Computed values

According to HSE06, Sn₂Ga₂SrBa (P4mm, No. 99) (cell parameters taken from BaSrGa₂Al₂) has a density of states within about 0.2 eV of the Fermi energy of 0.577 states/eV per atom.